First-principles data

Compound; Space group; Method; Remark; Result
LiRbGeF₆; P312; r2SCAN+D3(BJ); doubtful; direction-averaged hole mass mh (harmonic mean) 8.231 m_0
Pb5SnTe6; C2/m; SCAN+rVV10; -; direction-averaged hole mass mh (harmonic mean) 0.086 m_0
half-Heusler IrTaGe; -; DFT-LDA; -; direction-averaged hole mass mh (harmonic mean) 0.621 m_0
Fe₂SrS₄; I4/m; r2SCAN meta-GGA; -; "direction-averaged hole mass mh (harmonic mean) 1.364 m_0; largest single-site spin moment (m_max) 3.298 Bohr magnetons"
Pb₂HfGeO₈; Cmm2; vdW-DF-cx; -; direction-averaged hole mass mh (harmonic mean) 1.776 m_0
Ta₂KNaS₄; P3̄m1; r2SCAN meta-GGA; -; direction-averaged hole mass mh (harmonic mean) 0.524 m_0
C₄F₁₂P₂; P1̄; HSE06+D3(BJ); doubtful; direction-averaged hole mass mh (harmonic mean) 3.014 m_0
MgLiNaS₂; I4̄m2; DFT-LDA; -; direction-averaged hole mass mh (harmonic mean) 0.941 m_0
Al3GaGeAs2Se; Cm; r2SCAN meta-GGA; doubtful; direction-averaged hole mass mh (harmonic mean) 0.264 m_0
calcium selenate (CaSeO₄); Pmn2₁; DFT-LDA; -; direction-averaged hole mass mh (harmonic mean) 2.570 m_0
BaSb₂Te₄; R3̄m; SCAN; -; direction-averaged hole mass mh (harmonic mean) 0.220 m_0
Rb₂SeBr₄I₂; C2/m; SCAN; doubtful; direction-averaged hole mass mh (harmonic mean) 1.129 m_0
Ca3ZnO4; Cmmm; r2SCAN+D3(BJ)-ATM; doubtful; direction-averaged hole mass mh (harmonic mean) 1.212 m_0
SrHSI; P6₃mc; HLE16; doubtful; direction-averaged hole mass mh (harmonic mean) 1.669 m_0
GaAl₃S₂Te₄; P1; DFT (PBEsol); -; "direction-averaged hole mass mh (harmonic mean) 0.458 m_0; arithmetic mean of the Voigt and Reuss shear moduli 17.06 GPa; Young's modulus (Voigt–Reuss–Hill average) 41.78 GPa; highest zone-center phonon frequency of the computed cell 459.1 1/cm; energy relative to the composition-weighted average of Ga₂STe₂ and Al₂STe₂ in their Imm2 forms 1.627 meV/atom; isotropic Poisson ratio (VRH) 0.225"
Ga₂In₂Se₃Te; Cm; DFT-LDA; doubtful: the gap is so narrow that the bands may be inverted; direction-averaged hole mass mh (harmonic mean) 0.073 m_0
Ta₂AlLaO₈; Imm2; MS1; -; direction-averaged hole mass mh (harmonic mean) 1.273 m_0
Ti₂LuYN₂O₄; C2; r2SCAN meta-GGA; -; "direction-averaged hole mass mh (harmonic mean) 0.957 m_0; highest zone-center phonon frequency of the computed cell 882.3 1/cm"
GeSnS₂Se₂; Pm; r2SCAN+rVV10; doubtful; direction-averaged hole mass mh (harmonic mean) 0.557 m_0
In₂GaLaO₆; R3̄; DFT (PBEsol); doubtful; direction-averaged hole mass mh (harmonic mean) 1.685 m_0
FrCs2I3Br6; C2/m; r2SCAN meta-GGA; doubtful; direction-averaged hole mass mh (harmonic mean) 1.477 m_0
AlGa₂In₂P₅; Imm2; r2SCAN meta-GGA; -; direction-averaged hole mass mh (harmonic mean) 0.252 m_0
CsLiCdTe2; I-4m2; LAK; -; direction-averaged hole mass mh (harmonic mean) 0.615 m_0
Mg3HfZr2N6; C2/m; DFT (PBEsol); -; "direction-averaged hole mass mh (harmonic mean) 0.475 m_0; arithmetic mean of the Voigt and Reuss shear moduli 133.5 GPa; Young's modulus (Voigt–Reuss–Hill average) 324.1 GPa; highest zone-center phonon frequency of the computed cell 632.0 1/cm; isotropic Poisson ratio (VRH) 0.214; longitudinal acoustic velocity (polycrystalline average) 7.589 km/s"